DFT results

At the DFT-r2SCAN level, orthorhombic Sr3Ga2O6 (No. 36) shows a magnetization M of 0.00 Bohr magnetons per atom. According to r²SCAN+rVV10, monoclinic K2Bi8Se13 (No. 12) has a magnetization M of 0.00 Bohr magnetons per atom. At the r²SCAN+rVV10 level, rhombohedral tellurium disulfide (TeS2) (No. 166) shows a magnetization M of 0.00 Bohr magnetons per atom. According to DFT-r2SCAN, TbAgSb2 (P4/nmm) (remark: 4f moments left out) has a magnetization M of 0.00 Bohr magnetons per atom. At the r²SCANh level, weberite lead antimonate (No. 46) shows a magnetization M of 0.00 Bohr magnetons per atom. According to DFT-r2SCAN, tetragonal Sc5Mg4 (No. 139) (remark: the magnetic order is undecided) has a magnetization M of 0.00 Bohr magnetons per atom. At the DFT-r2SCAN level, barite-type potassium perchlorate shows a magnetization M of 0.00 Bohr magnetons per atom. At the DFT-r2SCAN level, hexagonal Zr2N2Po (No. 194) shows a magnetization M of 0.00 Bohr magnetons per atom. At the DFT-r2SCAN level, trigonal TiVGaN (No. 164) shows a magnetization M of 0.00 Bohr magnetons per atom. At the HSE06+D3 level, rhombohedral ZnInSbSe (No. 160) shows a magnetization M of 0.00 Bohr magnetons per atom. According to DFT-r2SCAN, monoclinic Ag2CdSnSe2S2 (No. 5) has a magnetization M of 0.00 Bohr magnetons per atom. At the DFT-r2SCAN level, hexagonal MoCo3 (No. 187) shows a magnetization M of 0.00 Bohr magnetons per atom. At the r²SCAN+rVV10 level, monoclinic Sc7As3Te6 (No. 12) shows a magnetization M of 0.00 Bohr magnetons per atom. At the HSEsol level, monoclinic Sr2CdO2I2 (No. 12) shows a magnetization M of 0.00 Bohr magnetons per atom. According to r²SCAN+U, triclinic Cu3Mo2O9 (No. 2) has a magnetization M of 0.00 Bohr magnetons per atom. At the DFT-r2SCAN level, monoclinic strontium aluminate (SrAl2O4) (No. 14) shows a magnetization M of 0.00 Bohr magnetons per atom.